Crystal, Symmetry, experimental value, Method, Result
LiBiSnTe3, "Imm2, orthorhombic", -, r2SCAN+rVV10, density 6.57 g/cm³; decomposition energy ΔE_d (compound minus competing phases) 22 meV per atom; cohesive energy of the solid 3.01 eV per atom; electronic density of states at the Fermi level N(E_F) 0.03 per eV per atom
Mn4FeGa5, "P4/mmm, tetragonal", -, r²SCAN, density 7.48 g/cm³; decomposition energy ΔE_d (compound minus competing phases) 17 meV per atom; cohesive energy of the solid 3.37 eV per atom; electronic density of states at the Fermi level N(E_F) 0.39 per eV per atom
ScNbN2, P63/mmc, -, r²SCAN, density 6.38 g/cm³; decomposition energy ΔE_d (compound minus competing phases) -107 meV per atom; cohesive energy of the solid 6.88 eV per atom
Zn2AlO2N, "Cmc2_1, orthorhombic", -, r²SCAN, density 5.01 g/cm³; decomposition energy ΔE_d (compound minus competing phases) 37 meV per atom; cohesive energy of the solid 4.49 eV per atom
NaLi3Sr2Cd12, "P-6m2, hexagonal", -, r²SCAN, density 6.01 g/cm³; decomposition energy ΔE_d (compound minus competing phases) 35 meV per atom; cohesive energy of the solid 1.47 eV per atom; electronic density of states at the Fermi level N(E_F) 0.48 per eV per atom
Li3Zn2SbO6, C2/m, -, r²SCAN, density 5.31 g/cm³; decomposition energy ΔE_d (compound minus competing phases) 12 meV per atom; cohesive energy of the solid 4.13 eV per atom
Ac3AlSe6, "Cmc2_1, orthorhombic", -, r2SCAN+rVV10, density 6.17 g/cm³; decomposition energy ΔE_d (compound minus competing phases) 27 meV per atom; cohesive energy of the solid 5.18 eV per atom
cesium nitrate (CsNO3), "Pmmn, orthorhombic", CsNO3 (P31): density = 3685 kg/m³ (298 K), r2SCAN+rVV10, density 3.86 g/cm³; decomposition energy ΔE_d (compound minus competing phases) -149 meV per atom; cohesive energy of the solid 3.96 eV per atom
Ho2FeAl3, "R-3m, rhombohedral", -, r2SCAN+rVV10, density 6.86 g/cm³; decomposition energy ΔE_d (compound minus competing phases) 13 meV per atom; electronic density of states at the Fermi level N(E_F) 0.74 per eV per atom
L12 TiIr3, -, -, r²SCAN, density 18.17 g/cm³; decomposition energy ΔE_d (compound minus competing phases) -109 meV per atom; cohesive energy of the solid 7.27 eV per atom; electronic density of states at the Fermi level N(E_F) 0.67 per eV per atom
PdAg2, "P4/mmm, tetragonal", -, r2SCAN+rVV10, density 11.08 g/cm³; cohesive energy of the solid 3.65 eV per atom; electronic density of states at the Fermi level N(E_F) 0.327 per eV per atom
angelellite (Fe4O3(AsO4)2), P-1, density = 4.87 g/cm³ (angelellite), r2SCAN+U, density 4.77 g/cm³; decomposition energy ΔE_d (compound minus competing phases) -2 meV per atom
ZrNb5C5, "C2/m, monoclinic", -, r²SCAN, density 7.47 g/cm³; decomposition energy ΔE_d (compound minus competing phases) 48 meV per atom; cohesive energy of the solid 7.60 eV per atom; electronic density of states at the Fermi level N(E_F) 0.33 per eV per atom
ilmenite-type MnSnO3, R-3, -, r²SCAN, density 6.12 g/cm³; decomposition energy ΔE_d (compound minus competing phases) 33 meV per atom; cohesive energy of the solid 4.88 eV per atom
Rb4CuSi2O7, "P-1, triclinic", -, r2SCAN+U, density 3.68 g/cm³; decomposition energy ΔE_d (compound minus competing phases) -2 meV per atom
hafnium pentatelluride (HfTe5), "Cmcm, orthorhombic", density = 6.858 g/cm³ (X-ray lattice constants), rev-vdW-DF2, density 6.78 g/cm³; decomposition energy ΔE_d (compound minus competing phases) -4 meV per atom; electronic density of states at the Fermi level N(E_F) 0.07 per eV per atom
BeCdGe2Sb4, "I-4, tetragonal", -, r²SCAN, density 5.51 g/cm³; decomposition energy ΔE_d (compound minus competing phases) 49 meV per atom; cohesive energy of the solid 2.83 eV per atom
SrPtZn, "Pnma, orthorhombic", -, DFT-LDA, density 9.46 g/cm³; decomposition energy ΔE_d (compound minus competing phases) -19 meV per atom; electronic density of states at the Fermi level N(E_F) 0.32 per eV per atom
Tm5Sb2, "Cmcm, orthorhombic", -, r2SCAN+rVV10, density 9.60 g/cm³; decomposition energy ΔE_d (compound minus competing phases) 26 meV per atom; electronic density of states at the Fermi level N(E_F) 0.82 per eV per atom
Ba6P3O, Cmc21, -, r2SCAN+rVV10, density 4.29 g/cm³; decomposition energy ΔE_d (compound minus competing phases) 58 meV per atom; cohesive energy of the solid 4.15 eV per atom; electronic density of states at the Fermi level N(E_F) 0.24 per eV per atom
Ho2CF2, "P-3m1, trigonal", -, rev-vdW-DF2, density 8.77 g/cm³; decomposition energy ΔE_d (compound minus competing phases) -91 meV per atom
Pa2Pd2Sn, "Cmmm, orthorhombic", -, r²SCAN, density 12.10 g/cm³; decomposition energy ΔE_d (compound minus competing phases) -29 meV per atom; cohesive energy of the solid 5.39 eV per atom; electronic density of states at the Fermi level N(E_F) 0.80 per eV per atom
ScTa3N4, "Pm-3m, cubic", -, r²SCAN, density 12.54 g/cm³; decomposition energy ΔE_d (compound minus competing phases) 284 meV per atom; cohesive energy of the solid 7.21 eV per atom; electronic density of states at the Fermi level N(E_F) 0.38 per eV per atom
Pb3S2I2, "C2/m, monoclinic", -, optB86b-vdW, density 6.50 g/cm³; decomposition energy ΔE_d (compound minus competing phases) 28 meV per atom
Mg2CdZn2S5, I-4m2, -, r²SCAN, density 3.43 g/cm³; decomposition energy ΔE_d (compound minus competing phases) 26 meV per atom; cohesive energy of the solid 3.42 eV per atom
Zr3Si2, "P4/mbm, tetragonal", density = 5.86 g/cm³ (D5_a tetragonal), r²SCAN, density 5.85 g/cm³; decomposition energy ΔE_d (compound minus competing phases) -27 meV per atom; cohesive energy of the solid 6.21 eV per atom; electronic density of states at the Fermi level N(E_F) 0.76 per eV per atom
SrYScTe4, "P2/m, monoclinic", -, r2SCAN+rVV10, density 5.08 g/cm³; decomposition energy ΔE_d (compound minus competing phases) 36 meV per atom; cohesive energy of the solid 4.60 eV per atom
Ta6Nb5, "C2/m, monoclinic", -, r2SCAN+rVV10, density 13.08 g/cm³; decomposition energy ΔE_d (compound minus competing phases) 5 meV per atom; cohesive energy of the solid 7.63 eV per atom; electronic density of states at the Fermi level N(E_F) 1.26 per eV per atom
Cu2InSn2, "P4/nmm, tetragonal", -, r²SCAN, density 7.61 g/cm³; decomposition energy ΔE_d (compound minus competing phases) 215 meV per atom; cohesive energy of the solid 3.13 eV per atom; electronic density of states at the Fermi level N(E_F) 0.40 per eV per atom
Tb7Cu3Te12, P1, -, r2SCAN+rVV10, density 6.97 g/cm³; decomposition energy ΔE_d (compound minus competing phases) 14 meV per atom
Sc3MgC, "Pm-3m, cubic", -, r²SCAN, density 2.91 g/cm³; decomposition energy ΔE_d (compound minus competing phases) -28 meV per atom; cohesive energy of the solid 4.67 eV per atom; electronic density of states at the Fermi level N(E_F) 0.47 per eV per atom
Nb4GaB, "P4/mcc, tetragonal", -, r²SCAN, density 8.13 g/cm³; decomposition energy ΔE_d (compound minus competing phases) 22 meV per atom; cohesive energy of the solid 6.23 eV per atom; electronic density of states at the Fermi level N(E_F) 0.63 per eV per atom